Simulation summary

HSE06 predicts that Co replacing Si (CoSi) in zinc blende SiC (3C polytype, charge 0, spin 1/2, about Cs symmetry, nucleus: Si with 4 C at 1.88 to 1.90 Å, 3.08 Å from the atom with the most spin, mean of 2 alike, the higher in isotropic coupling's size of 2 such) has a N↑ − N↓ in the atom's Voronoi cell of -0.001 electrons, a l = 0 projected spin population in the atom's PAW sphere of 0.001 electrons, a p-orbital spin population in the atom's PAW sphere of 0.001 electrons and a d-orbital spin population in the atom's PAW sphere of -0.003 electrons.

HSE06 predicts that the La-C pair (LaHf–CO) in monoclinic HfO<sub>2</sub> (charge -2, spin 1/2, on the O site with 4 Hf at a mean 2.20 Å, about C1 symmetry, nucleus: Hf with 6 O at 2.09 to 2.26 Å and 1 C at 2.20 Å, 2.2 Å from the atom with the most spin) has a N↑ − N↓ in the atom's Voronoi cell of 0.013 electrons and a d-orbital spin population in the atom's PAW sphere of 0.009 electrons.

DD-PBE0 on HSE06 geometries predicts that the La-F pair (LaHf–FO) in hafnium zirconium oxide (HfZrO<sub>4</sub>) [No. 7] (polar orthorhombic phase, Hf and Zr in alternate (001) planes, charge -1, spin 1/2, on the O site with 1 Hf and 2 Zr at a mean 2.11 Å, about C1 symmetry, nucleus: Zr with 6 O at 2.10 to 2.40 Å and 1 F at 2.16 Å, with the most spin) has a N↑ − N↓ in the atom's Voronoi cell of 0.413 electrons.

DD-PBE0 on HSE06 geometries gives the vacancy-C pair (VAs–CAs) in cubic GaAs (charge -1, spin 1/2, about C1 symmetry, nucleus: Ga with 3 As at 2.50 to 2.65 Å and 1 Ga at 2.84 Å, 3.51 Å from the atom with the most spin) (remark: this charge is never the stable one) a N↑ − N↓ in the atom's Voronoi cell of 0.045 electrons.

DD-PBE0 on HSE06 geometries gives the Sr-Al pair (SrLa–AlLa) in hexagonal La<sub>2</sub>O<sub>3</sub> (charge 0, spin 1/2, about C1 symmetry, nucleus: La with 7 O at 2.36 to 2.78 Å, 2.71 Å from the atom with the most spin) (remark: a lower, rearranged state exists) a N↑ − N↓ in the atom's Voronoi cell of -0.005 electrons.

r2SCAN on HSE06 geometries gives Au on Si's site next to interstitial Mn in diamond cubic Si [Fd-3m] (charge -1, spin 5/2, about C3v symmetry, nucleus: Si with 3 Si at 2.33 to 2.39 Å, 1 Au at 2.43 Å and 1 Mn at 2.76 Å, 2.76 Å from the atom with the most spin, mean of 3 alike) (remark: sensitive to the k-mesh) a N↑ − N↓ in the atom's Voronoi cell of 0.068 electrons.

PBEsol on HSE06 geometries gives the N-N pair (NO–NO) in rutile SnO<sub>2</sub> (charge +2, spin 1, about C1 symmetry, nucleus: Sn with 5 O at 2.01 to 2.08 Å and 1 N at 2.24 Å, 2.93 Å from the atom with the most spin) a N↑ − N↓ in the atom's Voronoi cell of 0.048 electrons.

r2SCAN on HSE06 geometries predicts that a Pt substitutional (PtGe) in diamond-cubic Ge (at the measured lattice, charge +1, spin 1/2, about C3v symmetry, nucleus: Ge with 4 Ge at 2.45 Å, 7.97 Å from the atom with the most spin, mean of 3 alike) (remark: sensitive to the k-mesh) has a N↑ − N↓ in the atom's Voronoi cell of 0.013 electrons.

HSE06 gives the vacancy-Ge pair (VY–GeY) in cubic Y<sub>2</sub>O<sub>3</sub> (charge -1, spin 1/2, on the Y site with 6 O at a mean 2.28 Å and the Y site with 6 O at a mean 2.28 Å, about C1 symmetry, nucleus: Y with 6 O at 2.24 to 2.33 Å, 5.05 Å from the atom with the most spin) (remark: this charge is never the stable one) a N↑ − N↓ in the atom's Voronoi cell of 0.001 electrons, a p-orbital spin population in the atom's PAW sphere of 0.001 electrons and a d-orbital spin population in the atom's PAW sphere of 0.001 electrons.